DFT results

With rev-vdW-DF2, we obtain for CHNH* dissociation to HCN* + H* on the IrAl(110) surface exposing both Al and Ir (remark: this method missed its lab check) an activation energy from the adsorbed reactant of 1.47 eV.
With r2SCAN+rVV10, we obtain for wurtzite-structure ZnO with 66.7% of its cation sites occupied by Mg ((0001) film at +2% biaxial strain, one quasi-random Mg32Zn16O48 cell) a cell volume normalised by the number of cation sites of 23.61 Å3, a lattice constant ratio (c/a) of 1.487, an average internal parameter u of 0.4036 and a half the trace of the in-plane stress tensor (tensile positive) of 2.9 GPa.
Calculations on the gas-phase reaction Ca(Me-amd)2 + H2O → Ca(OH)(Me-amd) + HMe-amd (Me-amd: N,N'-dimethylacetamidinato) with ωB97M-V//PBE0-D3(BJ) (remark: not checked against measurements) yield a reaction enthalpy ΔH<sub>r</sub> at T = 298 K of 34.1 kJ mol⁻¹, a Gibbs free energy change of the reaction at 298 K and 1 bar of 22 kJ mol⁻¹, a Gibbs free energy change of the reaction at 500 K and 1 bar of 12 kJ mol⁻¹ and a Gibbs free energy change of the reaction at 700 K and 1 bar of 2 kJ mol⁻¹.
With r2SCAN ΔSCF on r2SCAN+rVV10 geometries, we obtain for a C atom (in C2H6Al; bonded to 3 H and Al, and to Rh of the surface) of reacted AlHMe2 (split into C2H6Al (on Rh) and H (on Rh)) on Rh(111) (clean surface) (coverage 1.01 per nm²) (remark: its lab check passed, but had no case like this; other products may be lower) a C 1s binding energy (referenced to the Fermi level, calibrated to one measured line) of 283.46 eV.
With LAK on r2SCAN geometries, we obtain for an O atom (of a hydroxyl; neighbours Ga at 1.88 Å (which has 4 O), In at 2.24 Å (6 O), Zn at 2.25 Å (5 O); H at 1.001 Å; 1.0 Å from the defect) at interstitial H (charge +1; as a hydroxyl; nearest metals Ga at 2.3 Å, Ga at 2.7 Å, Zn at 2.7 Å, In at 2.8 Å and Zn at 3.0 Å) in a-InGaZnO<sub>4</sub> (cooling rate 270 K/ps) (remark: such values missed their lab check; a learned potential made the glass; the sign means little, as η is near 1) a ¹⁷O NMR quadrupolar coupling parameter C_Q of -4.81 MHz and an electric field gradient asymmetry parameter of 0.93.
Calculations on the reaction MoOCl4* → MoOCl3* + Cl* on Mo/N-terminated β-Mo2N(001) with rev-vdW-DF2 (remark: this method missed its lab check; it probably has a faster way to split) yield an activation energy from the adsorbed reactant of 0.13 eV and a transition-state energy relative to the gas-phase reactant of -6.16 eV.
With ωB97M-V/C-PCM//B3LYP-D4, we obtain for the breaking of the Si-Ge bond in a cluster model of SiGe, Si(GeH<sub>3</sub>)<sub>2</sub>(OH)-GeH<sub>3</sub>, on reaction with HF in the aqueous phase (3 further explicit waters, etchant at 1 mol/L, associative path) (remark: this method missed its lab check) a G(reactant complex) − G(separated reactants) at 25 °C of 26.5 kJ mol⁻¹, a free energy of intermediate 1 (adduct) at 25 °C with respect to the separated reactants of 69.3 kJ mol⁻¹, a relative free energy of TS2 at 25 °C (Si-Ge cleavage, separated reactants taken as zero) of 85.5 kJ mol⁻¹, a second-intermediate free energy referenced to the free reactants (bond broken, entering group bonded to the centre, 25 °C) of 80.1 kJ mol⁻¹ and a G(product complex) − G(separated reactants) at 25 °C of -64.0 kJ mol⁻¹.
Calculations on the band of the bend of OH bonded to two Zr (the lower in wavenumber of 2 such; 2 modes per cell) at the reacting site after the step O-H* + HfCl4 → O-HfCl3* + HCl on hydroxylated m-ZrO<sub>2</sub>(-111) (4.5 μ-OH per nm²) (1.3 nm² cell) with DFT-PBEsol (remark: such values missed their lab check in r2SCAN+rVV10; the product may have lower forms) yield an intensity-weighted harmonic frequency ΣI_iω_i/ΣI_i of 713 cm^-1.
With LAK + Boltzmann transport with a constant mean free path, we obtain for SrRh<sub>2</sub>P<sub>2</sub> (I4/mmm) (r2SCAN structure) (remark: not checked against measurements) a transverse orbital magnetoresistance ratio averaged over three axes for field times mean free path of 100 T nm of 0.88 %, a transverse orbital magnetoresistance ratio averaged over three axes for field times mean free path of 1000 T nm of 33 %, a longitudinal Lorentz-force magnetoresistance Δρ/ρ<sub>0</sub> (three-axis mean, B × mean free path = 100 T nm) of 0.27 % and a longitudinal Lorentz-force magnetoresistance Δρ/ρ<sub>0</sub> (three-axis mean, B × mean free path = 1000 T nm) of 8.2 %.
Calculations on Br overlayer of adatoms on Si-terminated NbSi<sub>2</sub>(10-12) (1.53 nm² cell) with rev-vdW-DF2 (remark: not checked against measurements; the surface itself rearranges) yield an E<sub>f</sub> per adsorbate at 6.5 nm⁻² (average, referenced to Br<sub>2</sub>(g)) of -1.86 eV, an E<sub>f</sub> per adsorbate at 7.8 nm⁻² (average, referenced to Br<sub>2</sub>(g)) of -1.72 eV and an E<sub>f</sub> per adsorbate at 9.1 nm⁻² (average, referenced to Br<sub>2</sub>(g)) of -1.56 eV.
With ωB97M-V//ωB97X-D3(BJ), we obtain for the gas-phase dissociation CuCl(N2) → Cu(N2) + Cl (remark: not checked against measurements; a ligand is only loosely held, with no true bond) a BDE(0 K) of 4.75 eV.
With rev-vdW-DF2, we obtain for substrate-free 1L 2H-MoTe<sub>2</sub> containing an intralayer Cr interstitial (remark: its spin or shape changed in this method; such values missed their lab check) an E(+1/0) - E<sub>VBM</sub> of 0.41 eV, an E<sub>CBM</sub> - E(+1/0) of 0.70 eV, a defect level ε(+1/0) with respect to the vacuum level of -4.67 eV, an E(0/-1) - E<sub>VBM</sub> of 1.07 eV, an E<sub>CBM</sub> - E(0/-1) of 0.04 eV and a defect level ε(0/-1) with respect to the vacuum level of -4.01 eV.
With DFT-r2SCAN, we obtain for Pt on Si's site in 4H-SiC (P63mc) (on the hexagonal site of Si, net spin 3 μB at charge -1 and 2 μB at charge -2) a ΔQ (-1/-2) of 0.73 amu^½ Å and a peak atomic displacement for the -1/-2 charge-state pair of 0.07 angstrom.
Calculations on O on N's site next to a vacancy of Si in Si2N2O (Cmc21) (charge 0, spin 1/2, about C1 symmetry, nucleus: N with 1 N at 1.39 Å and 2 Si at 1.79 to 1.89 Å, 1.39 Å from the atom with the most spin) with DFT-HSE06 yield an isotropic part of the nitrogen-14 hyperfine tensor of 14.4 MHz, an axial part b of the ¹⁴N hyperfine interaction (A∥ = a<sub>iso</sub> + 2b) of 17.9 MHz, a C<sub>Q</sub>(¹⁴N) of 4.36 MHz, an asymmetry parameter η of 0.77, a net unpaired spin inside the atomic Voronoi polyhedron of 0.335 electrons and a s-orbital spin population in the atom's PAW sphere of 0.009 electrons.
With PBEsol + Landauer transport, we obtain for the Σ85 (760)[001] symmetric tilt grain boundary in fcc Ir (remark: the same calculation in r2SCAN missed its lab check; a lower structure may exist; the boundary changed form in its last relaxation) an ASR (area-specific resistance) of 0.164 fΩ m², a mean electron reflectivity of 25.0 % and a specific Landauer conductance (per unit area) of 1.523 ×10¹⁵ S/m².
With LAK, we obtain for Zr<sub>5</sub>Rh<sub>2</sub>In<sub>4</sub> (Pbam) (r2SCAN structure, axes c < a < b) a G/A (ballistic) across (001) of 0.363 ×10¹⁵ S/m², a G/A (ballistic) across (100) of 0.114 ×10¹⁵ S/m², a G/A (ballistic) across (010) of 0.0756 ×10¹⁵ S/m², a G/A (ballistic) across (110) of 0.109 ×10¹⁵ S/m², a G/A (ballistic) across (101) of 0.335 ×10¹⁵ S/m² and a G/A (ballistic) across (011) of 0.357 ×10¹⁵ S/m².
With DFT-r2SCAN, we obtain for an O vacancy near the SiO<sub>2</sub>/strained-Si<sub>0.75</sub>Ge<sub>0.25</sub>(001) interface, strain set by Si (1.8 Å into the amorphous SiO2 from interface 1, at a site bonded to 2 Si, Fermi level at the VBM of Si0.75Ge0.25, against O2 molecules) (remark: one site in one model; not checked against measurements) an E^f (q = 0) of 5.30 eV.
Calculations on the gas-phase dissociative electron attachment e⁻ + SH(NEt2) → S(NEt2)⁻ + H with B2GP-PLYP-D3(BJ)//ωB97X-D3(BJ) (remark: not checked against measurements) yield a thermodynamic threshold (T = 0 K) of 1.60 eV.
Calculations on the reaction Me-amd* + O* → CH3NC(CH3)NCH2* + OH* on Ru(0001) (Me-amd: N,N'-dimethylacetamidinate) with r2SCAN+rVV10//rev-vdW-DF2 (remark: the same calculation in rev-vdW-DF2 missed its lab check) yield an E<sub>TS</sub> − E<sub>IS</sub>, with the reactants adsorbed separately as the initial state of 1.42 eV.
Calculations on an In atom (bonded to 4 O and 1 H; to 5 O without the defect; 1.97 Å from the defect) at an O vacancy holding one H (charge +1; as H on metal; the missing O was bonded to 2 In and 2 Zn; nearest metals Zn at 1.8 Å, In at 2.2 Å, Zn at 2.6 Å, In at 3.1 Å and Ga at 3.1 Å) in amorphous phase of In-Ga-Zn-O with 3:1:1 cation stoichiometry with HSE06 on r2SCAN geometries (remark: such values missed their lab check, which had only other elements; a learned potential made the glass) yield a ¹¹⁵In quadrupolar coupling constant C_Q of 395 MHz.
Calculations on aluminum substituted for molybdenum at the (112)[1-10] symmetrical tilt grain boundary in C11b-structured MoSi<sub>2</sub> (most stable site, one solute atom per 0.82 nm²) with DFT-r2SCAN yield a shortest Al–Si interatomic distance involving the solute of 2.60 angstrom, a shortest Al–Mo interatomic distance involving the solute of 3.41 angstrom and a site volume of the Al solute from Voronoi tessellation of 16.3 Å3.
With r2SCAN + T-matrix and Boltzmann transport, we obtain for an interstitial carbon atom in wurtzite AlN (charge -2, no free-carrier scattering, 1e20 defects/cm³) (remark: this method missed its lab check on dopants that give free carriers; the defect's scattering is probably a little low) an average phonon-defect scattering rate at 2 THz of 1.4 ns⁻¹, an average phonon-defect scattering rate at 3 THz of 8.7 ns⁻¹, an average phonon-defect scattering rate at 4 THz of 36 ns⁻¹, an average phonon-defect scattering rate at 6 THz of 200 ns⁻¹, an average phonon-defect scattering rate at 8 THz of 150 ns⁻¹ and an average phonon-defect scattering rate at 12 THz of 130 ns⁻¹.
With CCSD(T)//ωB97X-D3(BJ), we obtain for the reaction HSCH<sub>2</sub>CH<sub>2</sub>SH(g) + e⁻ → CH<sub>2</sub>CH<sub>2</sub>SH(g) + SH⁺(g) + 2e⁻ (parent molecule: 1,2-ethanedithiol) (remark: not checked against measurements) a thermodynamic threshold (T = 0 K) of 13.45 eV.
With CCSD(T)//ωB97X-D3(BJ), we obtain for the gas-phase dissociative ionization e⁻ + VMe4 → VMe3⁺ (rearranged) + CH3 + 2 e⁻ (remark: not checked against measurements; a large triples correction) a thermodynamic threshold (T = 0 K) of 9.05 eV.
With a collision-limit estimate on r2SCAN-D4//PBE0-D3(BJ), we obtain for the gas-phase reaction Zr(NHtBu)(NMe2)3 → Zr(NMe2)3 + NHtBu (remark: not checked against measurements) an upper bound on log10(k∞/s⁻¹) at 200 °C of -21.3, an upper bound on log10(k∞/s⁻¹) at 300 °C of -14.1 and an upper bound on log10(k∞/s⁻¹) at 400 °C of -9.0.
Calculations on the reaction SiN(CH3)2* → N(CH3)2* + Si* on Si-terminated HfSi(210) (axes b < c < a) with rev-vdW-DF2 (remark: this method missed its lab check) yield an activation energy from the adsorbed reactant of 0.82 eV.
Calculations on the reaction Si-O + H2O → Si-OH + H-O of one molecule with one Si-O bond in a-SiO<sub>2</sub> after densification (at one 1.61 Å bond picked as typical, with the attacked Si bonded to 4 O, and the leaving O to 2 Si at an angle of 143° to the bond) with PBE0-D3(BJ) on r2SCAN+rVV10 geometries (remark: the glass is a bond-switching model) yield a computed supercell bandgap at the Γ point prior to insertion of the molecule of 8.19 eV, a computed E<sub>g</sub> (supercell, Γ, pre-reaction complex) of 7.86 eV, a computed E<sub>g</sub> (Γ point, TS) of 7.92 eV and a computed supercell band gap at Γ in the product state of 8.13 eV.
With transition-state theory on ωB97M-V//r2SCAN+rVV10, we obtain for the reaction Hf(NMe2)4 → HfC8H24N4(H)* (in which the surface's O-H bond parts, with what it took from the surface in brackets; Hf(NMe2)4 = tetrakis(dimethylamido)hafnium) at a full inhibitor layer of benzenethiol (bound by PhSH + OH* → C6H5S* + H2O; 4.2 per nm²) on amorphous HfO2 with 6.7 OH per nm² (1.19 nm² cell, gas at 10 Pa) (remark: not checked against measurements; a product has no bond to the surface, and might desorb; an unconfirmed saddle; one patch of a glass that a learned potential made; other bonds change too; with estimated vibrations) a log10(k_−1/s⁻¹) for the reverse step at 250 °C of -0.3.
Calculations on gaseous GeCpMe3⁻ (doublet, in loosely held pieces, anion of: (cyclopentadienyl)trimethylgermane) with ωB97X-D3(BJ) (remark: the ion is at best metastable) yield a shortest Ge–C distance of 1.965 angstrom.
Calculations on the reaction N-H* + WF6 → N-WF5* + HF at a full inhibitor layer of acetylacetone (enol) (bound by Hacac + NH2* → C5H7O2* + NH3; 3.4 per nm²), less one molecule per cell, on amorphous Si3N4 with 4.3 NH2 and 4.3 NH per nm² (1.16 nm² cell) with rev-vdW-DF2//r2SCAN+rVV10 (remark: not checked against measurements; its edge-sharing tetrahedra may be unusually reactive; one patch of a glass that a learned potential made; the slab has a lower form) yield a reaction energy before product desorption, relative to the separated reactants of 1.23 eV and a ΔE<sub>r</sub> for non-interacting reactants going to non-interacting products of 1.43 eV.
Calculations on interstitial hydrogen in amorphous indium gallium zinc oxide (In:Ga:Zn = 2:1:1) (mean over sites) with DFT-HSE06 (remark: a learned potential made the glass; not checked against measurements; the RPA puts such levels lower in energy) yield a level depth E<sub>C</sub> − ε(+1/-1) with charge -1 limited to the hydride form of -1.03 eV.
With scalar-relativistic MP2, we obtain for an isolated pair of neutral Ti and Pt atoms (lowest electronic state found, relative to the separate atoms) (remark: not checked against measurements; lacks spin-orbit coupling, which matters here; far from CCSD(T), as second order isn't enough) an interaction potential at an internuclear distance of 1.4 Å of 13.92 eV, an interaction potential at an internuclear distance of 1.5 Å of 5.400 eV, an interaction potential at an internuclear distance of 1.6 Å of 0.206 eV and an interaction potential at an internuclear distance of 1.8 Å of -4.627 eV.